crystal, space group, case, theory, calculated band gap [eV]
BaTi₂GaO₆, "Cm, monoclinic", -, DFT-HSE06, 1.5
HfZn₃Ga₃, "R-3m, rhombohedral", -, WC, 0.0
La₄Zn₃, "R-3, rhombohedral", -, HISS, 0.0
Zr₂PtS₆, "P-31m, trigonal", under biaxial strain of -1% in the (0001) plane, M06-2X, 4.2
TiCo6Pt5, Cmmm, -, rVV10, 0.0
Ca₂ScBiO₆, "Fm-3m, cubic", -, WC, 2.6
TaCoNiAl₅, "Pmm2, orthorhombic", -, optPBE-vdW, 0.0
TaFeGa₅, "P4/mmm, tetragonal", under biaxial strain of -2.25% in the (001) plane, optPBE-vdW, 0.0